Computed values

Calculations on the reaction [C4H7O2]* + Mo(CO)6 → [C4H7O2]Mo(CO)5* + CO at a full inhibitor layer of butanoic acid (bound by nPrCOOH + OH* → C4H7O2* + H2O; 3.4 per nm²), less one molecule per cell, on a-SiO2 (4.1 OH/nm²) (1.45 nm² periodic slab, gas held at 10 Pa) with transition-state theory on rev-vdW-DF2//r2SCAN+rVV10 (remark: not checked against measurements; a higher saddle may lie on the way; an unconfirmed saddle; one patch of a glass that a learned potential made; the slab has a lower form; with estimated vibrations) yield an Arrhenius activation energy E_a with the adsorbed state as initial state, T = 250 °C of 1.27 eV, a log10(k/s⁻¹) from the adsorbed state at 250 °C of 0.9, a log10 of the rate constant of the reverse reaction in s⁻¹ at 250 °C of 10.8 and a base-10 logarithm of the reactive sticking coefficient, 250 °C of -10.6.